[LAK with a full core hole on r²SCAN geometries] amorphous In-Ga-O with In:Ga = 2:1, O atom (of a hydroxyl; neighbours In at 2.10 Å (which has 6 O), In at 2.12 Å (6 O); H at 0.982 Å; 0.98 Å from the defect) at interstitial H (charge +1; as a hydroxyl; nearest metals In at 2.5 Å, In at 2.5 Å, In at 2.6 Å, In at 2.9 Å and Ga at 3.0 Å), 1 eV broadening, energy scale calibrated to ZnO's measured peak (remark: such values missed their lab check; a learned potential made the glass): oxygen K-edge XAS onset (0.25 Mb cross-section threshold) = 533.22 eV, O K-edge XAS intensity-weighted average energy (IWAE, 528–548 eV) = 539.50 eV, O K-edge XANES peak energy (peak 1 of 3) = 537.4 eV, absorption peak position E_peak at the O K edge (peak 2 of 3) = 541.8 eV, O K-edge absorption peak energy (3rd of 3 peaks) = 546.7 eV
[LAK with a full core hole on r²SCAN geometries] amorphous mixed oxide of indium, gallium and zinc in the atomic proportions 2:1:3, O atom (of those within 4 Å) whose 1s level changes most at an O vacancy (charge 0) (remark: such values missed their lab check; a learned potential made the glass; some sites may ionize in a larger cell; some sites include a lasting rearrangement of the glass): photon energy at which the O K-edge absorption cross-section rises to 0.25 Mb (mean of 27 sites, 1 eV broadening, calibrated on the experimental ZnO peak) = 531.55 eV, photon energy at which the O K-edge absorption cross-section rises to 0.25 Mb (lowest of 27 sites, 1 eV broadening, calibrated on the experimental ZnO peak) = 530.65 eV, maximum O K-edge absorption onset over 27 sites (cross-section threshold 0.25 Mb, 1 eV broadening, calibrated to the measured ZnO peak) = 532.25 eV, 1σ spread in the O K-edge onset energy across 27 sites = 0.37 eV, mean O K-edge onset energy of the 3 sites coordinated by 2 In and 1 Ga (at a cross section of 0.25 Mb, 1 eV broadening, aligned to the experimental ZnO peak) = 531.72 eV, mean O K-edge onset energy of the 4 sites coordinated by 2 In and 2 Zn (at a cross section of 0.25 Mb, 1 eV broadening, aligned to the experimental ZnO peak) = 531.20 eV
[r²SCAN with half a core hole] low-density a-InGaZnO4 model with ρ = 4.75 g·cm⁻³, O atom (neighbours Ga at 2.01 Å (which has 4 O), Zn at 2.05 Å (4 O), Zn at 2.06 Å (4 O), In at 2.23 Å (6 O); 2.28 Å from the defect) at an O vacancy (charge +2; the missing O was bonded to 2 Ga and 2 Zn; nearest metals Ga at 1.7 Å, Zn at 2.1 Å, Ga at 2.5 Å, Zn at 2.7 Å and Ga at 3.1 Å), 1 eV broadening, energy scale calibrated to ZnO's measured peak (remark: such values missed their lab check; a learned potential made the glass; includes a lasting rearrangement of the glass): oxygen K-edge XAS onset (0.25 Mb cross-section threshold) = 531.77 eV, O K-edge XAS intensity-weighted average energy (IWAE, 528–548 eV) = 538.30 eV, O K-edge XANES peak energy (peak 1 of 2) = 533.3 eV, absorption peak position E_peak at the O K edge (peak 2 of 2) = 536.1 eV
[LAK with a full core hole on r²SCAN geometries] amorphous In-Ga-O with In:Ga = 1:5, O atom (neighbours Ga at 1.85 Å (which has 4 O), Ga at 1.91 Å (5 O), Ga at 1.97 Å (4 O)), defect-free, quenched sample 2, 1 eV broadening, energy scale calibrated to ZnO's measured peak (remark: such values missed their lab check; a learned potential made the glass): oxygen K-edge XAS onset (0.25 Mb cross-section threshold) = 532.67 eV, O K-edge XAS intensity-weighted average energy (IWAE, 528–548 eV) = 538.58 eV, energy of the absorption maximum in the single-peaked O K-edge spectrum = 534.7 eV